First-principles data

Formula  Space group  Case  Method  Remark  Result  measured
AlIn5Te3Se3  -  isolated sheet  LAK  doubtful: it includes the strain energy of another functional's geometry  formation enthalpy -0.6 eV atom⁻¹  -
CdZn5Se6  P3m1, trigonal  -  DFT-LDA  -  elastic stiffness c44 22.07 GPa  -
Ga2AlAsSb2 (100) surface  Imm2, orthorhombic  d_slab = 8.5 Å  LAK  doubtful: it includes the strain energy of another functional's geometry  surface energy per unit area 0.6 J/m2  -
SnSeS  Imma, orthorhombic  -  DFT (PBE)  doubtful: it includes the strain energy of another functional's geometry  formation enthalpy -0.3 eV atom⁻¹  -
CaMgHf2P4  P4/mmm  neutral Ca-on-Hf antisite, 64-atom cell  r2SCAN+D3(BJ)  -  density of states within about 0.4 eV of the Fermi energy 0.251 states/eV per atom  -
α-cristobalite SiO2  P43212  (100) surface, 5.0 Å film  DFT (PBEsol)  -  calculated E_gap 5.7 eV  bulk SiO2 (amorphous, fused silica): band gap = 9.0 eV (298 K)
La2CdSnO6 (001) surface  P2_1/c, monoclinic  d_slab = 6.0 Å  DFT (PBEsol)  -  average nearest-neighbor distance 2.107 Å; extent of the slab's atomic coordinates along the surface normal 4.973 Å; shortest interatomic distance 1.992 Å  -
MgZnO2  -  (001) film, about 9 Å thick ({100} on the underlying cubic axes), with Sn for the outermost Zn  vdW-DF2  -  EA 2.7 eV  -
NaAgPdH4  I-4m2  -  RPBE  -  hole conductivity effective mass (directional harmonic mean) 0.956 m0  -
HfTaTe4  P2/m  -  rev-vdW-DF2  -  volume 28 A^3/atom  -
In2Al5AsSb6  P1, triclinic  Pb on the Al site (Pb_{Al}) (site 4 of 5), 1 of 10 replaced  DFT (PBEsol)  doubtful  energy of substitution 1.1 eV  -
GaCl2 (001) surface  Pnna, orthorhombic  d_slab = 9.5 Å  DFT (PBE)  -  EA 3.1 eV  -
Mo2S2SeTe  Pm, monoclinic  isolated sheet, 2-layer-thick film  PBE+D3(BJ)  -  cleavage energy E_cl 0.6 J/m2  -
TiO2  Fd-3m, cubic  Ge on the Ti site (Ge_{Ti}), 1 of 8 replaced  DFT (PBEsol)  -  energy of substitution 4.1 eV  -
matlockite-type BaFCl  P4/nmm, tetragonal  neutral Cl monovacancy (V_{Cl}), supercell size: 24 atoms  DFT (PBE)  -  total spin magnetic moment of the cell 1 μ_B; largest single-site spin moment (m_max) 0.156 μ_B  -
WZrSb2Cl2  P-6m2  Se substituting for Cl, 25% Se  DFT (PBE)  -  density of states within about 0.4 eV of the Fermi energy 0.613 states/eV per atom  -